DFT results

At the r2SCAN meta-GGA level, orthorhombic Mo14VTi (Cmmm) shows an intraband plasma frequency of 6.90 eV, an rms Fermi velocity ⟨v_F²⟩^(1/2) of 7.48 ×10⁵ m/s, a ρλ of 8.34 ×10⁻¹⁶ Ω m², an ωp,min of 6.47 eV, a largest principal plasma frequency of 7.14 eV and a product of resistivity and electron mean free path along the most favourable axis of 7.82 ×10⁻¹⁶ Ω m².
At the r²SCAN+U level, monoclinic Ni3TiP4O16 (Pm) shows an intraband plasma frequency of 0.58 eV, an rms Fermi velocity ⟨v_F²⟩^(1/2) of 1.39 ×10⁵ m/s, a ρλ of 224 ×10⁻¹⁶ Ω m², an ωp,min of 0.31 eV, a largest principal plasma frequency of 0.85 eV and a product of resistivity and electron mean free path along the most favourable axis of 111 ×10⁻¹⁶ Ω m².